We ran LAK on r2SCAN geometries on a Ga atom (bonded to 4 O; 3.99 Å from the defect) at an O vacancy holding two H (charge 0; as two H on metals; the missing O was bonded to 2 Ga and 1 Zn; nearest metals Ga at 1.8 Å, Ga at 2.1 Å, Zn at 2.1 Å, Ga at 3.5 Å and Zn at 3.7 Å) in Ga-Zn-O in the amorphous phase (Ga:Zn at. ratio 1:1) (remark: such values missed their lab check; a learned potential made the glass) and found that its nuclear quadrupole coupling constant C_Q of ⁷¹Ga is 13.3 MHz. We ran LAK on r2SCAN geometries on a Ga atom (bonded to 4 O at 1.84 to 1.96 Å) in Ga-Zn-O in the amorphous phase (Ga:Zn at. ratio 5:1) (quenched sample no. 4, free of defects) (remark: such values missed their lab check; a learned potential made the glass) and found that its nuclear quadrupole coupling constant C_Q of ⁷¹Ga is 31.1 MHz. We ran LAK on r2SCAN geometries on a Ga atom (bonded to 4 O at 1.82 to 1.87 Å) in amorphous In-Ga-Zn oxide (In:Ga:Zn = 1:4:1) (defect-free, quenched sample 6) (remark: such values missed their lab check; a learned potential made the glass) and found that its nuclear quadrupole coupling constant C_Q of ⁷¹Ga is 16.2 MHz. When a Ga atom (bonded to 5 O at 1.88 to 2.06 Å) in amorphous In-Ga oxide (In:Ga = 1:5) (defect-free, quenched sample 4) is calculated with LAK on r2SCAN geometries (remark: such values missed their lab check; a learned potential made the glass; the sign means little, as η is near 1), the nuclear quadrupole coupling constant C_Q of ⁷¹Ga is -9.0 MHz. When a Ga atom (bonded to 5 O; 3.75 Å from the defect) at interstitial H (charge -1; as a hydroxyl; nearest metals Ga at 2.4 Å, Ga at 2.6 Å, Ga at 2.8 Å, Ga at 2.8 Å and Ga at 2.9 Å) in amorphous Ga2O3 is calculated with HSE06 on r2SCAN geometries (remark: such values missed their lab check; a learned potential made the glass; metals trap two of the electrons), the nuclear quadrupole coupling constant C_Q of ⁷¹Ga is 17.5 MHz. We ran LAK on r2SCAN geometries on a Ga atom (bonded to 4 O at 1.80 to 1.88 Å) (the lower in coupling of 2 such) in Ga-Zn-O in the amorphous phase (Ga:Zn at. ratio 2:1) (quenched sample no. 4, free of defects) (remark: such values missed their lab check; a learned potential made the glass) and found that its nuclear quadrupole coupling constant C_Q of ⁷¹Ga is -10.6 MHz. We ran r²SCAN on a Ga atom (bonded to 4 O; 3.97 Å from the defect) at an O vacancy (charge +2; the missing O was bonded to 3 In and 1 Zn; nearest metals In at 2.3 Å, In at 2.3 Å, Zn at 2.5 Å, In at 2.5 Å and Ga at 3.4 Å) in amorphous In-Ga-Zn-O (In:Ga:Zn = 3:2:1) (remark: such values missed their lab check; a learned potential made the glass; includes a lasting rearrangement of the glass) and found that its nuclear quadrupole coupling constant C_Q of ⁷¹Ga is 17.9 MHz and its EFG asymmetry parameter η is 0.81. We ran LAK on r2SCAN geometries on a Ga atom (bonded to 4 O; 3.91 Å from the defect) at interstitial H (charge -1; as a hydroxyl; nearest metals Ga at 2.4 Å, Ga at 2.5 Å, Zn at 2.8 Å, Ga at 2.8 Å and Zn at 3.3 Å) in Ga-Zn-O in the amorphous phase (Ga:Zn at. ratio 1:2) (remark: such values missed their lab check; a learned potential made the glass; it may ionize in a larger cell; metals trap two of the electrons, and in HSE06 such forms are almost never as stable as charge +1; includes a lasting rearrangement of the glass) and found that its nuclear quadrupole coupling constant C_Q of ⁷¹Ga is 11.1 MHz. We ran HSE06 on r2SCAN geometries on a Ga atom (bonded to 5 O; 2.83 Å from the defect) at interstitial H (charge +1; as a hydroxyl; nearest metals Ga at 2.4 Å, In at 2.5 Å, Ga at 2.5 Å, Ga at 2.8 Å and Ga at 3.0 Å) in amorphous In-Ga-Zn oxide (In:Ga:Zn = 2:3:1) (remark: such values missed their lab check; a learned potential made the glass; includes a lasting rearrangement of the glass) and found that its nuclear quadrupole coupling constant C_Q of ⁷¹Ga is -7.0 MHz. We ran HSE06 on r2SCAN geometries on a Ga atom (bonded to 5 O; 3.20 Å from the defect) at an O vacancy holding one H (charge -1; as H on metal; the missing O was bonded to 1 In and 2 Ga; nearest metals Ga at 1.6 Å, In at 1.7 Å, Ga at 2.1 Å, Ga at 3.2 Å and Ga at 3.8 Å) in In-Ga-O in the amorphous phase (In:Ga at. ratio 1:2) (remark: such values missed their lab check; a learned potential made the glass; metals trap two of the electrons, and in HSE06 such forms are almost never as stable as charge +1) and found that its nuclear quadrupole coupling constant C_Q of ⁷¹Ga is 17.0 MHz. When a Ga atom (bonded to 4 O; 3.69 Å from the defect) at interstitial H (charge +1; as a hydroxyl; nearest metals Zn at 2.5 Å, Zn at 2.6 Å, Ga at 3.3 Å, Zn at 3.4 Å and In at 3.4 Å) in amorphous InGaZnO4 of low density (5.24 g/cm³) is calculated with LAK on r2SCAN geometries (remark: such values missed their lab check; a learned potential made the glass; includes a lasting rearrangement of the glass), the nuclear quadrupole coupling constant C_Q of ⁷¹Ga is -30.0 MHz. When a Ga atom (bonded to 4 O; 3.89 Å from the defect) at interstitial H (charge -1; as a hydroxyl; nearest metals Ga at 2.4 Å, In at 2.7 Å, In at 2.8 Å, Ga at 3.0 Å and Ga at 3.1 Å) in In-Ga-O in the amorphous phase (In:Ga at. ratio 1:1) is calculated with LAK on r2SCAN geometries (remark: such values missed their lab check; a learned potential made the glass; it may ionize in a larger cell; metals trap two of the electrons, and in HSE06 such forms are almost never as stable as charge +1), the nuclear quadrupole coupling constant C_Q of ⁷¹Ga is -20.5 MHz. When a Ga atom (bonded to 5 O; 2.84 Å from the defect) at an O vacancy holding one H (charge -1; as H on metal; the missing O was bonded to 1 In and 2 Zn; nearest metals Zn at 1.2 Å, In at 1.8 Å, Zn at 2.0 Å, Zn at 3.2 Å and Zn at 3.3 Å) in amorphous In-Ga-Zn-O (In:Ga:Zn = 2:1:3) is calculated with HSE06 on r2SCAN geometries (remark: such values missed their lab check; a learned potential made the glass; it may ionize in a larger cell; metals trap two of the electrons, and in HSE06 such forms are almost never as stable as charge +1), the nuclear quadrupole coupling constant C_Q of ⁷¹Ga is 13.2 MHz. We ran r²SCAN on a Ga atom (bonded to 4 O; 2.55 Å from the defect) at interstitial H (charge -1; as H on metal; nearest metals In at 1.7 Å, Ga at 1.8 Å, Ga at 2.5 Å, Zn at 3.1 Å and Ga at 3.4 Å) in amorphous In-Ga-Zn-O (In:Ga:Zn = 1:2:1) (remark: such values missed their lab check; a learned potential made the glass; usually not the lowest form at this charge; includes a lasting rearrangement of the glass) and found that its nuclear quadrupole coupling constant C_Q of ⁷¹Ga is 19.0 MHz and its EFG asymmetry parameter η is 0.09. We ran r²SCAN on a Ga atom (bonded to 4 O; 3.02 Å from the defect) at an O vacancy holding one H (charge -1; as H on metal; the missing O was bonded to 1 Ga and 3 Zn; nearest metals Zn at 1.5 Å, Ga at 1.7 Å, Zn at 2.0 Å, Zn at 2.3 Å and Ga at 3.4 Å) in amorphous In-Ga-Zn-O (In:Ga:Zn = 1:3:6) (remark: such values missed their lab check; a learned potential made the glass; metals trap two of the electrons, and in HSE06 such forms are almost never as stable as charge +1) and found that its nuclear quadrupole coupling constant C_Q of ⁷¹Ga is 13.2 MHz and its EFG asymmetry parameter η is 0.79.